We ran HSE06 on r²SCAN geometries on an O atom (bonded to 3 Ga; 3.45 Å from the defect) at interstitial H (charge -1; as H on metal; nearest metals Ga at 1.7 Å, Zn at 1.9 Å, Zn at 2.6 Å, Ga at 3.1 Å and Ga at 3.3 Å) in amorphous In-Ga-Zn oxide (In:Ga:Zn = 1:4:1) (remark: such values missed their lab check; a learned potential made the glass; usually not the lowest form at this charge) and found that its C_Q(¹⁷O) is 5.28 MHz.
When an O atom (bonded to 3 In and 1 Ga; 2.84 Å from the defect) at an O vacancy holding two H (charge +2; as one H on metal and a hydroxyl; the missing O was bonded to 3 In and 1 Ga; nearest metals In at 2.1 Å, In at 2.2 Å, Ga at 2.4 Å, In at 2.4 Å and Ga at 3.7 Å) in amorphous phase of In-Ga-Zn-O with 3:2:1 cation stoichiometry is calculated with r2SCAN (remark: such values missed their lab check; a learned potential made the glass), the C_Q(¹⁷O) is -1.56 MHz and the quadrupole asymmetry parameter η is 0.54.
We ran r2SCAN on an O atom (bonded to 3 Ga; 3.34 Å from the defect) at interstitial H (charge -1; as a hydroxyl; nearest metals Ga at 2.6 Å, Ga at 2.7 Å, In at 2.9 Å, Ga at 3.0 Å and Ga at 3.4 Å) in amorphous InGaZnO4 (remark: such values missed their lab check; a learned potential made the glass; metals trap two of the electrons, and in HSE06 such forms are almost never as stable as charge +1; includes a lasting rearrangement of the glass) and found that its C_Q(¹⁷O) is 5.46 MHz and its quadrupole asymmetry parameter η is 0.27.
We ran HSE06 on r²SCAN geometries on an O atom (bonded to 2 In and 2 Zn; 2.72 Å from the defect) at an O vacancy holding two H (charge 0; as two H on metals; the missing O was bonded to 2 In, 1 Ga and 1 Zn; nearest metals Zn at 2.1 Å, Ga at 2.1 Å, In at 2.2 Å, In at 2.3 Å and In at 3.4 Å) in amorphous phase of In-Ga-Zn-O with 5:1:3 cation stoichiometry (remark: such values missed their lab check; a learned potential made the glass) and found that its C_Q(¹⁷O) is -3.34 MHz.
When an O atom (bonded to 2 Ga; to 3 Ga without the defect; 3.54 Å from the defect) at an O vacancy holding one H (charge -1; as H on metal; the missing O was bonded to 3 Ga; nearest metals Ga at 1.8 Å, Ga at 1.8 Å, Ga at 2.6 Å, Ga at 3.4 Å and Ga at 3.5 Å) in amorphous In-Ga oxide (In:Ga = 1:5) is calculated with HSE06 on r²SCAN geometries (remark: such values missed their lab check; a learned potential made the glass; metals trap two of the electrons, and in HSE06 such forms are almost never as stable as charge +1; includes a lasting rearrangement of the glass; the sign means little, as η is near 1), the C_Q(¹⁷O) is -5.49 MHz.
When an O atom (of a hydroxyl; neighbours In at 2.24 Å (which has 6 O), In at 2.42 Å (5 O), In at 2.51 Å (5 O); H at 0.971 Å; 0.97 Å from the defect) at an O vacancy holding two H (charge +2; as one H on metal and a hydroxyl; the missing O was bonded to 3 In; nearest metals In at 2.0 Å, In at 2.3 Å, In at 2.7 Å, Zn at 2.8 Å and In at 3.5 Å) in amorphous indium-zinc oxide (5:1 In:Zn) is calculated with LAK on r²SCAN geometries (remark: such values missed their lab check; a learned potential made the glass), the C_Q(¹⁷O) is -6.57 MHz and the quadrupole asymmetry parameter η is 0.49.
We ran HSE06 on r²SCAN geometries on an O atom (bonded to 1 Ga and 2 Zn; 1.65 Å from the defect) at interstitial H (charge -1; as a hydroxyl; nearest metals Zn at 2.3 Å, Zn at 2.4 Å, Zn at 2.5 Å, Ga at 2.5 Å and Zn at 2.7 Å) in amorphous gallium-zinc oxide (1:5 Ga:Zn) (remark: such values missed their lab check; a learned potential made the glass; metals trap two of the electrons, and in HSE06 such forms are almost never as stable as charge +1; includes a lasting rearrangement of the glass) and found that its C_Q(¹⁷O) is 4.21 MHz.
We ran LAK on r²SCAN geometries on an O atom (of a hydroxyl; neighbours In at 2.32 Å (which has 6 O), In at 2.32 Å (5 O), In at 2.38 Å (5 O); H at 0.977 Å; 0.98 Å from the defect) at an O vacancy holding two H (charge +2; as one H on metal and a hydroxyl; the missing O was bonded to 4 In; nearest metals In at 2.1 Å, In at 2.1 Å, In at 2.4 Å, In at 2.6 Å and In at 3.5 Å) in In$_2$O$_3$ in the amorphous phase (remark: such values missed their lab check; a learned potential made the glass) and found that its C_Q(¹⁷O) is -5.77 MHz and its quadrupole asymmetry parameter η is 0.50.
When an O atom (bonded to 1 In and 3 Zn at 1.93 to 2.11 Å) in amorphous indium-zinc oxide (1:5 In:Zn) (defect-free quenched configuration #6) is calculated with r²SCAN with semicore states (remark: such values missed their lab check; a learned potential made the glass), the C_Q(¹⁷O) is 2.27 MHz.
We ran LAK on r²SCAN geometries on an O atom (bonded to 1 Ga and 3 Zn; 3.57 Å from the defect) at an O vacancy holding two H (charge +2; as one H on metal and a hydroxyl; the missing O was bonded to 1 Ga and 3 Zn; nearest metals Ga at 1.6 Å, Zn at 2.1 Å, Zn at 2.1 Å, Zn at 2.6 Å and In at 3.4 Å) in amorphous phase of In-Ga-Zn-O with 1:3:6 cation stoichiometry (remark: such values missed their lab check; a learned potential made the glass) and found that its C_Q(¹⁷O) is -1.98 MHz.
When an O atom (bonded to 3 In at 2.01 to 2.14 Å) (the lower in coupling of 2 such) in amorphous In-Ga oxide (In:Ga = 3:1) (defect-free, quenched sample 7) is calculated with LAK on r²SCAN geometries (remark: such values missed their lab check; a learned potential made the glass), the C_Q(¹⁷O) is 3.86 MHz.
We ran r2SCAN on an O atom (bonded to 1 Ga and 3 Zn; 2.89 Å from the defect) at interstitial H (charge -1; as H on metal; nearest metals Ga at 1.5 Å, Ga at 2.6 Å, Zn at 2.9 Å, Zn at 3.0 Å and Ga at 3.1 Å) in amorphous gallium-zinc oxide (1:2 Ga:Zn) (remark: such values missed their lab check; a learned potential made the glass; usually not the lowest form at this charge; includes a lasting rearrangement of the glass) and found that its C_Q(¹⁷O) is 4.85 MHz and its quadrupole asymmetry parameter η is 0.38.
When an O atom (bonded to 2 In and 2 Zn; 2.94 Å from the defect) at an O vacancy with one H 2.2 Å away (charge -1; as H on metal; the missing O was bonded to 1 Ga and 2 Zn; the metals nearest to the vacant site are In at 1.6 Å, In at 1.8 Å, Ga at 2.5 Å, Zn at 2.6 Å and Zn at 3.2 Å) in amorphous phase of In-Ga-Zn-O with 2:1:3 cation stoichiometry is calculated with LAK on r²SCAN geometries (remark: such values missed their lab check; a learned potential made the glass; the structure isn't a minimum in HSE06; metals trap two of the electrons, and in HSE06 such forms are almost never as stable as charge +1; includes a lasting rearrangement of the glass), the C_Q(¹⁷O) is 1.90 MHz.
We ran LAK on r²SCAN geometries on an O atom (bonded to 2 In and 2 Zn at 1.96 to 2.16 Å) in amorphous In-Zn oxide (In:Zn = 1:2) (defect-free, quenched sample 4) (remark: such values missed their lab check; a learned potential made the glass) and found that its C_Q(¹⁷O) is 0.76 MHz.
We ran LAK on r²SCAN geometries on an O atom (bonded to 3 In; 2.89 Å from the defect) at interstitial H (charge -1; as H on metal; nearest metals In at 1.7 Å, In at 2.7 Å, In at 2.9 Å, In at 3.3 Å and In at 3.4 Å) in amorphous In-Ga oxide (In:Ga = 2:1) (remark: such values missed their lab check; a learned potential made the glass; usually not the lowest form at this charge; includes a lasting rearrangement of the glass) and found that its C_Q(¹⁷O) is 4.07 MHz.
We ran HSE06 on r²SCAN geometries on an O atom (bonded to 2 In and 1 Ga; 3.12 Å from the defect) at an O vacancy holding one H (charge +1; as H on metal; the missing O was bonded to 3 In and 1 Ga; nearest metals In at 2.5 Å, In at 2.5 Å, In at 2.7 Å, Ga at 2.7 Å and In at 3.0 Å) in amorphous indium-gallium oxide (1:1 In:Ga) (remark: such values missed their lab check; a learned potential made the glass; includes a lasting rearrangement of the glass; the sign means little, as η is near 1) and found that its C_Q(¹⁷O) is 4.55 MHz.
We ran LAK on r²SCAN geometries on an O atom (bonded to 4 In at 2.10 to 2.62 Å) in amorphous phase of In-Ga-Zn-O with 4:1:1 cation stoichiometry (defect-free quenched configuration #6) (remark: such values missed their lab check; a learned potential made the glass) and found that its C_Q(¹⁷O) is 1.75 MHz.
When an O atom (bonded to 3 In and 1 Zn; 2.26 Å from the defect) at interstitial H (charge -1; as a hydroxyl; nearest metals Zn at 2.4 Å, Zn at 2.5 Å, Zn at 2.5 Å, Zn at 2.6 Å and In at 3.0 Å) in amorphous In-Zn oxide (In:Zn = 2:1) is calculated with LAK on r²SCAN geometries (remark: such values missed their lab check; a learned potential made the glass; it may ionize in a larger cell; metals trap two of the electrons, and in HSE06 such forms are almost never as stable as charge +1), the C_Q(¹⁷O) is 4.46 MHz.
We ran LAK on r²SCAN geometries on an O atom (bonded to 4 Ga; 2.93 Å from the defect) at an O vacancy holding two H (charge +2; as one H on metal and a hydroxyl; the missing O was bonded to 3 Ga; nearest metals Ga at 1.9 Å, Ga at 2.0 Å, Ga at 2.1 Å, Zn at 3.0 Å and Ga at 3.1 Å) in amorphous gallium-zinc oxide (5:1 Ga:Zn) (remark: such values missed their lab check; a learned potential made the glass) and found that its C_Q(¹⁷O) is 2.99 MHz.
When an O atom (bonded to 2 Ga and 2 Zn; 3.89 Å from the defect) at interstitial H (charge -1; as a hydroxyl; nearest metals Ga at 2.4 Å, Ga at 2.6 Å, Zn at 2.7 Å, Ga at 2.8 Å and Ga at 2.8 Å) in amorphous gallium-zinc oxide (1:1 Ga:Zn) is calculated with r2SCAN (remark: such values missed their lab check; a learned potential made the glass; metals trap two of the electrons), the C_Q(¹⁷O) is 3.20 MHz and the quadrupole asymmetry parameter η is 0.18.
We ran LAK on r²SCAN geometries on an O atom (bonded to 3 In and 1 Zn at 1.98 to 2.48 Å) in amorphous indium-zinc oxide (1:1 In:Zn) (defect-free quenched configuration #7) (remark: such values missed their lab check; a learned potential made the glass) and found that its C_Q(¹⁷O) is -1.35 MHz.
When an O atom (bonded to 1 In and 3 Zn; 3.46 Å from the defect) at interstitial H (charge -1; as a hydroxyl; nearest metals Zn at 2.4 Å, In at 2.5 Å, Zn at 2.6 Å, Zn at 3.0 Å and In at 3.0 Å) in amorphous In-Ga-Zn oxide (In:Ga:Zn = 2:1:2) is calculated with r2SCAN (remark: such values missed their lab check; a learned potential made the glass; it may ionize in a larger cell; metals trap two of the electrons, and in HSE06 such forms are almost never as stable as charge +1; includes a lasting rearrangement of the glass), the C_Q(¹⁷O) is -1.76 MHz and the quadrupole asymmetry parameter η is 0.24.
We ran LAK on r²SCAN geometries on an O atom (bonded to 2 In, 1 Ga and 1 Zn; 3.78 Å from the defect) at interstitial H (charge -1; as H on metal; nearest metals Zn at 1.7 Å, In at 1.9 Å, In at 2.2 Å, In at 2.8 Å and In at 3.2 Å) in amorphous phase of In-Ga-Zn-O with 3:1:2 cation stoichiometry (remark: such values missed their lab check; a learned potential made the glass; usually not the lowest form at this charge) and found that its C_Q(¹⁷O) is 1.55 MHz.
When an O atom (bonded to 2 Ga and 2 Zn; 2.26 Å from the defect) at an O vacancy holding two H (charge 0; as two H on metals; the missing O was bonded to 2 Ga and 2 Zn; nearest metals Zn at 1.9 Å, Ga at 2.0 Å, Ga at 2.1 Å, Zn at 2.4 Å and Zn at 3.4 Å) in amorphous phase of In-Ga-Zn-O with 1:3:2 cation stoichiometry is calculated with HSE06 on r²SCAN geometries (remark: such values missed their lab check; a learned potential made the glass), the C_Q(¹⁷O) is 3.73 MHz.
We ran r²SCAN with semicore states on an O atom (bonded to 1 In and 3 Zn at 1.95 to 2.48 Å) in amorphous In-Zn oxide (In:Zn = 1:3) (defect-free, quenched sample 7) (remark: such values missed their lab check; a learned potential made the glass) and found that its C_Q(¹⁷O) is 4.25 MHz.
We ran r²SCAN with semicore states on an O atom (bonded to 3 Ga at 1.85 to 1.88 Å) (the higher in coupling of 2 such) in Ga$_2$O$_3$ in the amorphous phase (defect-free quenched configuration #8) (remark: such values missed their lab check; a learned potential made the glass) and found that its C_Q(¹⁷O) is 5.42 MHz.
When an O atom (of a hydroxyl; neighbours Ga at 1.91 Å (which has 4 O), Zn at 2.00 Å (4 O), In at 2.47 Å (7 O); H at 0.981 Å; 0.98 Å from the defect) at interstitial H (charge -1; as a hydroxyl; nearest metals Ga at 2.2 Å, Zn at 2.3 Å, In at 2.4 Å, In at 3.0 Å and In at 3.0 Å) in amorphous phase of In-Ga-Zn-O with 2:1:1 cation stoichiometry is calculated with LAK on r²SCAN geometries (remark: such values missed their lab check; a learned potential made the glass; it may ionize in a larger cell; metals trap two of the electrons, and in HSE06 such forms are almost never as stable as charge +1), the C_Q(¹⁷O) is -5.82 MHz and the quadrupole asymmetry parameter η is 0.25.
When an O atom (bonded to 1 In and 2 Ga at 1.85 to 2.15 Å) in amorphous In-Ga-Zn oxide (In:Ga:Zn = 2:3:1) (defect-free, quenched sample 5) is calculated with LAK on r²SCAN geometries (remark: such values missed their lab check; a learned potential made the glass), the C_Q(¹⁷O) is 5.27 MHz.
When an O atom (bonded to 1 Ga and 3 Zn; 3.00 Å from the defect) at an O vacancy (charge 0; the missing O was bonded to 3 Zn; nearest metals Zn at 1.6 Å, Zn at 1.7 Å, Zn at 2.1 Å, Zn at 3.0 Å and Zn at 3.0 Å) in amorphous phase of In-Ga-Zn-O with 1:1:4 cation stoichiometry is calculated with LAK on r²SCAN geometries (remark: such values missed their lab check; a learned potential made the glass), the C_Q(¹⁷O) is -2.64 MHz.
When an O atom (bonded to 3 Ga at 1.87 to 2.09 Å) in amorphous gallium-zinc oxide (2:1 Ga:Zn) (defect-free quenched configuration #6) is calculated with r²SCAN with semicore states (remark: such values missed their lab check; a learned potential made the glass), the C_Q(¹⁷O) is 5.15 MHz.